{"formula": "InGaZnO4 in the amorphous phase", "case": "In atom (bonded to 6 O; 3.92 Å from the defect) at an O vacancy holding one H (charge +1; as H on metal; the missing O was bonded to 1 In, 1 Ga and 1 Zn; nearest metals Ga at 1.7 Å, Zn at 2.1 Å, In at 2.3 Å, Zn at 2.8 Å and Zn at 3.0 Å)", "xc": "HSE06 on r2SCAN geometries", "remark": "such values missed their lab check, which had only other elements; a learned potential made the glass", "C_Q (e²qQ/h) of ¹¹⁵In [MHz]": -211}